Calculated properties

When tetragonal WCr2PtN [P4/mmm, #123] is calculated with r2SCAN, the polycrystalline transverse sound velocity is 3.159 km/s and the Debye temperature ΘD from the average sound velocity is 450.1 K. When orthorhombic aluminum monoxide [Imm2, #44] (lattice fixed to that of GaO) is calculated with r2SCAN, the polycrystalline transverse sound velocity is 4.642 km/s and the Debye temperature ΘD from the average sound velocity is 618.2 K.